free-standing (001) slab of tetragonal (P42/nmc) ZrO2 with 6 cation layers, Miller indices refer to a 3.6 × 3.6 × 5.2 Å cell, 2 O per 26 Å² cell on each surface replaced by 2 F each / HSE06 on r2SCAN+rVV10 geometries (remark: this method missed its lab check; it may have no barrier to the lower form; only metastable; the k-mesh can miss a band edge) / ionization energy from the bulk VBM at the surface with the higher vacuum level: 9.54 eV / ionisation energy I from bulk Ev at the face with lower E_vac: 9.50 eV
vacuum-separated HfO2 (111) slab containing 3 cation layers and constructed from the monoclinic structure (space group P21/c), in-plane lattice constants optimized, areas taken before relaxation, unpassivated / r2SCAN+rVV10 (remark: the same calculation in HSE06 missed its lab check; the k-mesh can miss a band edge) / depth of the bulk valence band maximum below the average of the two surface vacuum levels: 7.37 eV
a free-standing (001) film of 2 cation layers cut from tetragonal (P42/nmc) Hf0.5Zr0.5O2, indexed on a 3.6 × 3.6 × 5.2 Å cell, Hf and Zr in alternate planes, with 2 H2O taken up on each face per 26 Å² cell / r2SCAN+rVV10 (remark: not checked against measurements; the film left that phase as it relaxed, and what it became depends on the search; sensitive to the arrangement of H; the k-mesh can miss a band edge) / VBM depth below the mean vacuum level of the two faces: 5.71 eV / electron affinity referenced to the mean vacuum level of the two surfaces: 0.89 eV / calculated band gap (counting any surface states): 4.83 eV
substrate-free ultrathin film of anatase-type TiO2 (parent space group I41/amd, (100) orientation, 8 cation layers), double-sided adsorption, 7 HF per side per (2×1) cell of 72 Å² / r2SCAN+rVV10 (remark: not checked against measurements; some molecules are loosely bound and turn easily; sensitive to the arrangement of H; the k-mesh can miss a band edge) / VBM depth below the mean vacuum level of the two faces: 8.47 eV / electron affinity referenced to the mean vacuum level of the two surfaces: 5.70 eV / calculated band gap (counting any surface states): 2.77 eV